First-principles data

Calculations on the (010) surface of Sc3In2N5 in Immm (6.9 Å film) with GGA-PBE yield an IP of 4.0 eV. With GGA-PBE, we obtain for the (100) surface of CaMnSi in P4/nmm (5.9 Å film) a magnetic moment of 0.7 Bohr magnetons per atom. With GGA-PBE, we obtain for Si2N2O in Cmc21 (remark: doubtful: it includes the strain energy of another functional's geometry) a formation energy from the elements of -1.6 eV atom⁻¹. In experiments on it, the formation enthalpy is -887.5 kJ/mol (sinoite, 298.15 K). Calculations on the neutral S vacancy (V_S) (site 3 of 4) in ZnCd2S2Se in #156 (36-atom supercell) with GGA-PBEsol yield a mean outward NN displacement Δr around the defect of 0.069 Å and a maximum atomic displacement in the host lattice of 0.831 Å. With GGA-PBEsol, we obtain for Ga replacing Si (Ga_Si) (site 1 of 7) in SnSi7 in #8 (with 3.57% gallium) (remark: doubtful) an average distance from the dopant site to its 4 nearest neighbors of 2.466 Å. Calculations on the (11-20) surface of In5P2As3 in R3m (4.3 Å film) with GGA-PBE yield an electron affinity (EA) of 3.6 eV. With PET-OMat-S (machine-learned potential), we obtain for In3P2As (11-20) in #156 (film 4.2 angstroms in thickness) a surface energy σ of 0.4 J m⁻². With GGA-PBE, we obtain for GaPO4 (100) in #82 (film 4.9 angstroms in thickness) (remark: doubtful: it includes the strain energy of another functional's geometry) a surface energy σ of 0.8 J m⁻². With HSEsol, we obtain for Zn2SrBaO2S2 (010) in #38 (film 3.9 angstroms in thickness) a computed band-gap energy of 3.9 eV. With GGA-PBEsol, we obtain for AlGaInP3 (010) in #44 (film 7.9 angstroms in thickness) an electron affinity (EA) of 4.2 eV. Calculations on a 2D sheet of SbBiSeTe2 in #160 (3-layer) with PBE+D3(BJ) (remark: doubtful) yield an IP of 4.8 eV. With r²SCAN, we obtain for a sheet of As2Se3 in P21/c (3 layers) a hole conductivity effective mass (directional harmonic mean) of 0.381 m_e. With GGA-PBEsol, we obtain for chalcopyrite MgSiAs2 in I-42d a formation energy from the elements of -0.3 eV atom⁻¹. Calculations on W2Ba3O9 in #167 with LDA yield a formation energy from the elements of -3.0 eV atom⁻¹. Calculations on AgCu2Sn in P-6m2 with LDA yield a formation energy from the elements of 0.2 eV atom⁻¹. With LDA, we obtain for Ta substituting for Mo in WMoTe4 in P-6m2 (under -1.5% of biaxial strain in the (0001) plane, 1 in 4) a computed maximum gap around the Fermi energy of 0.721 eV and a computed E_LUMO − E_HOMO of 0.000 eV. Calculations on Ca2N (11-20) in #166 (film 8.9 angstroms in thickness) with WC (remark: doubtful: it includes the strain energy of another functional's geometry) yield a surface energy σ of 1.0 J m⁻². With GGA-PBEsol, we obtain for the neutral Hf vacancy (V_Hf) in HfTiCN in #123 (-1% biaxial strain in the (001) plane of the ordered structure, 32-atom supercell) a mean outward NN displacement Δr around the defect of 0.047 Å and a maximum atomic displacement in the host lattice of 0.097 Å. With GGA-PBEsol, we obtain for Cd2Pb3S3Te2 (11-20) in #160 (film 4.2 angstroms in thickness) a computed direct gap Eg,dir of 1.774 eV. Calculations on a neutral Ga vacancy (site 2 of 4) in InGa4AlN6 in Cm (36-atom cell) with revPBE+D3(BJ) yield a total magnetization of the cell of 3 Bohr magnetons and a largest atomic spin magnetic moment of 0.746 Bohr magnetons. With GGA-PBEsol, we obtain for Li replacing Mg (Li_Mg) (site 2 of 3) in Zn2Mg5O7 in #166 (with 20% lithium) a largest atomic spin magnetic moment of 0.328 Bohr magnetons. With GGA-PBE, we obtain for CdHgSe2 in P-4m2 (under +0.5% of biaxial strain in the (001) plane) an a-axis lattice constant of 4.435 Å and a length of lattice vector c of 6.181 Å. Calculations on Zr3Ti2N5 in R-3m with GGA-PBE yield an electronic density of states near the Fermi level (within about 0.4 eV) of 0.383 states/eV per atom. With TPSS, we obtain for Hf substituting for Sc in a sheet of Sc2Ge2S5 (25% Hf) (remark: doubtful) a WF of 5.0 eV.